crystal & symmetry & theory & remark & ΔH_mix relative to Sc2Zn3Si (Fmmm) and Sc2Zn3Ge (Fmmm) [meV atom⁻¹] \\
\hline
Sc4Zn6SiGe & Fmm2, orthorhombic & vdW-DF-C09 & doubtful: the cell and its end members may not have kept one structure & -0.003 \\